Formula & Case & Method & Remark & Common logarithm of an upper bound on the high-pressure-limit rate constant in s⁻¹ at 200 °C & Common logarithm of an upper bound on the high-pressure-limit rate constant in s⁻¹ at 300 °C & Common logarithm of an upper bound on the high-pressure-limit rate constant in s⁻¹ at 400 °C \\
\hline
gas-phase reaction Cu(NMe2) → Cu + NMe2 & - & a collision-limit estimate on ωB97M-V//PBE0-D3(BJ) & not checked against measurements & -3.8 & -0.3 & 2.2 \\
gas-phase reaction LaCl3(NCMe) → LaCl3 + MeCN & NCMe: acetonitrile & a collision-limit estimate on ωB97M-V//PBE0-D3(BJ) & not checked against measurements & 4.9 & 7.0 & 8.5 \\
gas-phase reaction SnPhCl3 → SnCl3 + Ph & - & a collision-limit estimate on CCSD(T)//PBE0-D3(BJ) & not checked against measurements & -16.9 & -10.6 & -6.1 \\
gas-phase reaction TiMe4 → TiMe3 + Me & - & a collision-limit estimate on PBE0-D3(BJ) & not checked against measurements & -9.5 & -4.6 & -1.2 \\